{"compound": "TiZrMg₂O₆", "space_group": "No. 14", "method": "DFT (LDA)", "remark": "doubtful: it includes the strain energy of another functional's geometry", "ΔH_mix relative to MgTiO₃ (Pnma) and MgZrO₃ (Pnma) [meV per atom]": 13.96}